Relaxed structures from a DFT study of CH3 adsorbed on Al-terminated γ-TiAl(110) precovered with 17.5 F per nm²

They can include metastable forms and reference structures, such as a clean host or a free molecule. Learned potentials proposed many of the starting structures, and made any amorphous part.

A slab (Al48CF24H3Ti36), relaxed in rev-vdW-DF2 with the first 48 atoms held:
112
Lattice="12.1905 0 0 -4.0635 11.2331 0 0 0 25" pbc="T T F"
Al 0 1.404 6
Al 4.064 1.404 6
Al 8.127 1.404 6
Al 0 4.212 6
Al 4.064 4.212 6
Al 8.127 4.212 6
Al 0 7.021 6
Al 4.064 7.021 6
Al 8.127 7.021 6
Al 0 9.829 6
Al 4.064 9.829 6
Al 8.127 9.829 6
Ti 2.032 0 7.404
Ti 6.095 0 7.404
Ti 10.159 0 7.404
Ti 2.032 2.808 7.404
Ti 6.095 2.808 7.404
Ti 10.159 2.808 7.404
Ti -2.032 5.617 7.404
Ti 2.032 5.617 7.404
Ti 6.095 5.617 7.404
Ti -2.032 8.425 7.404
Ti 2.032 8.425 7.404
Ti 6.095 8.425 7.404
Al 0 1.404 8.808
Al 4.064 1.404 8.808
Al 8.127 1.404 8.808
Al 0 4.212 8.808
Al 4.064 4.212 8.808
Al 8.127 4.212 8.808
Al 0 7.021 8.808
Al 4.064 7.021 8.808
Al 8.127 7.021 8.808
Al 0 9.829 8.808
Al 4.064 9.829 8.808
Al 8.127 9.829 8.808
Ti 2.032 0 10.212
Ti 6.095 0 10.212
Ti 10.159 0 10.212
Ti 2.032 2.808 10.212
Ti 6.095 2.808 10.212
Ti 10.159 2.808 10.212
Ti -2.032 5.617 10.212
Ti 2.032 5.617 10.212
Ti 6.095 5.617 10.212
Ti -2.032 8.425 10.212
Ti 2.032 8.425 10.212
Ti 6.095 8.425 10.212
Al 0 1.403 11.593
Al 4.055 1.371 11.647
Al 8.174 1.433 11.616
Al 8.119 4.19 11.618
Al -0.018 4.256 11.627
Al 4.037 4.257 11.644
Al -0.015 7.043 11.613
Al 8.152 7.005 11.613
Al 4.082 9.805 11.634
Al 8.115 9.824 11.572
Al 4.05 7.023 11.688
Al -0.01 9.82 11.658
Ti 2.01 2.841 12.824
Ti 6.214 0.013 12.882
Ti -2.02 5.654 12.95
Ti -2.14 11.204 12.927
Ti 10.347 2.768 13.047
Ti 5.917 2.852 13.022
Ti 6.158 5.617 13.013
Ti 1.968 5.667 12.961
Ti -2.083 8.426 12.958
Ti 2.016 8.41 12.956
Ti 6.193 8.432 12.983
Ti 6.079 11.225 13.028
F 6.781 1.315 14.442
F 9.436 4.314 14.428
Al 0.038 10.088 14.398
F 2.175 1.47 14.508
F 1.753 4.207 14.537
F -2.63 9.842 14.546
F 1.849 9.853 14.549
Al 3.999 1.735 14.636
Al -0.023 3.815 14.694
F -1.616 7.048 14.665
F 1.272 7.026 14.734
Al 4.687 6.962 14.899
Al 7.607 4.33 15.049
Al 8.588 1.272 15.062
Al 4.921 9.801 15.113
Al 7.707 9.811 15.062
Al 4.838 4.174 15.153
Al 7.315 7.04 15.191
Al 11.331 1.391 15.263
F 4.161 0.233 15.64
F 3.823 8.395 15.636
F -0.342 5.213 15.721
F 3.786 5.598 15.726
F -0.296 8.906 15.664
Al -0.182 7.057 15.843
F 8.09 2.81 15.883
F 0.085 0.045 16.04
F 3.79 2.922 16.039
F 8.272 8.334 16.03
F 3.933 11.043 16.022
F 0.203 2.654 16.102
F 8.217 5.725 16.084
F 5.895 7.024 16.346
F 9.983 1.391 16.428
F 6.13 4.226 16.377
F 6.202 9.741 16.358
C -0.111 7.091 17.781
H 0.364 6.192 18.197
H -1.135 7.13 18.189
H 0.418 7.975 18.163

A slab (Al48CF24H3Ti36), relaxed in rev-vdW-DF2 with the first 48 atoms held:
112
Lattice="12.1905 0 0 -4.0635 11.2331 0 0 0 25" pbc="T T F"
Al 0 1.404 6
Al 4.064 1.404 6
Al 8.127 1.404 6
Al 0 4.212 6
Al 4.064 4.212 6
Al 8.127 4.212 6
Al 0 7.021 6
Al 4.064 7.021 6
Al 8.127 7.021 6
Al 0 9.829 6
Al 4.064 9.829 6
Al 8.127 9.829 6
Ti 2.032 0 7.404
Ti 6.095 0 7.404
Ti 10.159 0 7.404
Ti 2.032 2.808 7.404
Ti 6.095 2.808 7.404
Ti 10.159 2.808 7.404
Ti -2.032 5.617 7.404
Ti 2.032 5.617 7.404
Ti 6.095 5.617 7.404
Ti -2.032 8.425 7.404
Ti 2.032 8.425 7.404
Ti 6.095 8.425 7.404
Al 0 1.404 8.808
Al 4.064 1.404 8.808
Al 8.127 1.404 8.808
Al 0 4.212 8.808
Al 4.064 4.212 8.808
Al 8.127 4.212 8.808
Al 0 7.021 8.808
Al 4.064 7.021 8.808
Al 8.127 7.021 8.808
Al 0 9.829 8.808
Al 4.064 9.829 8.808
Al 8.127 9.829 8.808
Ti 2.032 0 10.212
Ti 6.095 0 10.212
Ti 10.159 0 10.212
Ti 2.032 2.808 10.212
Ti 6.095 2.808 10.212
Ti 10.159 2.808 10.212
Ti -2.032 5.617 10.212
Ti 2.032 5.617 10.212
Ti 6.095 5.617 10.212
Ti -2.032 8.425 10.212
Ti 2.032 8.425 10.212
Ti 6.095 8.425 10.212
Al 0 1.403 11.593
Al 4.055 1.372 11.647
Al 8.174 1.434 11.616
Al 8.12 4.19 11.619
Al -0.017 4.256 11.627
Al 4.037 4.256 11.644
Al -0.015 7.043 11.613
Al 8.152 7.005 11.614
Al 4.082 9.806 11.634
Al 8.115 9.824 11.573
Al 4.05 7.023 11.687
Al -0.01 9.82 11.658
Ti 2.01 2.841 12.824
Ti 6.214 0.013 12.882
Ti -2.139 11.205 12.927
Ti 10.348 2.768 13.047
Ti 5.917 2.852 13.022
Ti 6.159 5.617 13.013
Ti -2.02 5.654 12.95
Ti 1.968 5.666 12.96
Ti -2.082 8.426 12.959
Ti 2.016 8.41 12.955
Ti 6.192 8.432 12.984
Ti 6.08 11.225 13.028
F 6.782 1.315 14.442
F 9.437 4.314 14.429
Al 0.038 10.088 14.398
F 2.175 1.47 14.508
F 1.753 4.208 14.537
F -2.63 9.842 14.546
F 1.849 9.853 14.549
Al 3.999 1.735 14.636
Al -0.023 3.816 14.694
F -1.613 7.048 14.667
F 1.275 7.026 14.73
Al 4.688 6.962 14.9
Al 7.608 4.33 15.05
Al 8.589 1.272 15.062
Al 4.922 9.801 15.114
Al 7.707 9.812 15.062
Al 4.839 4.173 15.154
Al 7.316 7.04 15.191
Al 11.331 1.391 15.263
F 4.161 0.233 15.64
F 3.823 8.395 15.639
F -0.341 5.213 15.722
F 3.787 5.598 15.726
F -0.295 8.906 15.664
Al -0.176 7.057 15.842
F 8.091 2.81 15.883
F 0.085 0.045 16.041
F 3.791 2.922 16.039
F 8.273 8.334 16.029
F 3.934 11.043 16.023
F 0.203 2.655 16.103
F 8.218 5.725 16.084
F 5.897 7.024 16.347
F 9.983 1.391 16.428
F 6.131 4.226 16.378
F 6.203 9.741 16.359
C -0.069 7.095 17.778
H 0.493 7.967 18.144
H 0.392 6.186 18.189
H -1.082 7.165 18.21

A slab (Al48F24Ti36), relaxed in rev-vdW-DF2 with the first 48 atoms held:
108
Lattice="12.1905 0 0 -4.0635 11.2331 0 0 0 25" pbc="T T F"
Al 0 1.404 6
Al 4.064 1.404 6
Al 8.127 1.404 6
Al 0 4.212 6
Al 4.064 4.212 6
Al 8.127 4.212 6
Al 0 7.021 6
Al 4.064 7.021 6
Al 8.127 7.021 6
Al 0 9.829 6
Al 4.064 9.829 6
Al 8.127 9.829 6
Ti 2.032 0 7.404
Ti 6.095 0 7.404
Ti 10.159 0 7.404
Ti 2.032 2.808 7.404
Ti 6.095 2.808 7.404
Ti 10.159 2.808 7.404
Ti -2.032 5.617 7.404
Ti 2.032 5.617 7.404
Ti 6.095 5.617 7.404
Ti -2.032 8.425 7.404
Ti 2.032 8.425 7.404
Ti 6.095 8.425 7.404
Al 0 1.404 8.808
Al 4.064 1.404 8.808
Al 8.127 1.404 8.808
Al 0 4.212 8.808
Al 4.064 4.212 8.808
Al 8.127 4.212 8.808
Al 0 7.021 8.808
Al 4.064 7.021 8.808
Al 8.127 7.021 8.808
Al 0 9.829 8.808
Al 4.064 9.829 8.808
Al 8.127 9.829 8.808
Ti 2.032 0 10.212
Ti 6.095 0 10.212
Ti 10.159 0 10.212
Ti 2.032 2.808 10.212
Ti 6.095 2.808 10.212
Ti 10.159 2.808 10.212
Ti -2.032 5.617 10.212
Ti 2.032 5.617 10.212
Ti 6.095 5.617 10.212
Ti -2.032 8.425 10.212
Ti 2.032 8.425 10.212
Ti 6.095 8.425 10.212
Al 0.004 1.403 11.591
Al 4.047 1.373 11.631
Al 8.172 1.43 11.628
Al -0.001 4.239 11.616
Al 4.05 4.225 11.619
Al 8.092 4.179 11.614
Al 4.08 7.029 11.643
Al 8.122 6.996 11.604
Al 4.095 9.837 11.633
Al 8.107 9.83 11.575
Al -0.016 7.035 11.672
Al -0.011 9.827 11.656
Ti 2.012 2.814 12.844
Ti 6.158 0.011 12.906
Ti 2.07 5.623 12.912
Ti 10.137 5.6 12.935
Ti -2.138 8.44 12.947
Ti 2.099 8.444 12.926
Ti -2.131 11.208 12.926
Ti 10.169 0.005 13.04
Ti 6.107 5.608 13.035
Ti 6.193 8.431 13.021
Ti 5.889 2.83 13.055
Ti 10.372 2.773 13.071
F 6.838 1.304 14.439
F 9.354 4.277 14.408
Al 0.035 9.891 14.44
F 2.178 1.446 14.525
F 1.79 4.195 14.529
Al -0.095 7.019 14.546
F -1.958 7.013 14.605
F 1.763 7.021 14.588
F 1.869 9.847 14.574
F -2.586 9.863 14.589
Al 4.007 1.609 14.679
Al -0.026 4.019 14.711
Al 4.718 6.931 15.014
Al 8.631 1.289 15.09
Al 7.555 4.312 15.087
Al 7.745 9.857 15.1
Al 4.801 4.103 15.203
Al 7.357 7.072 15.217
Al 4.963 9.798 15.159
Al 11.378 1.533 15.289
F 4.036 0.036 15.665
F -0.114 5.59 15.697
F 3.898 8.399 15.736
F -0.122 8.5 15.651
F 3.833 5.552 15.838
F 8.08 2.801 15.921
F 0.122 0.153 16.01
F 3.983 11.059 16.046
F 3.807 2.806 16.09
F 8.2 5.71 16.087
F 8.29 8.371 16.072
F 0.154 2.868 16.155
F 10.025 1.441 16.447
F 6.114 4.192 16.413
F 5.954 7.025 16.407
F 6.264 9.805 16.393
